Sr2PbO4 in I4/mmm | AM05 | hole effective mass m_h* harmonically averaged over directions: 1.405 m₀